| crystal | space group | functional | remark | mixing energy relative to In₃P₂As and In₃P₂Sb in the C2221 structure [meV atom⁻¹] |
|---|---|---|---|---|
| monoclinic In₆P₄SbAs | C2, no. 5 | DFT-r2SCAN | doubtful: it includes the strain energy of another functional's geometry | 5.050 |